Calculated properties

Q: What does SevenNet-0 (machine-learned potential) give for AlGa2NO7 [Cm, #8] (remark: without LO-TO splitting)?
A: The top zone-centre optical mode is 1366 cm-1.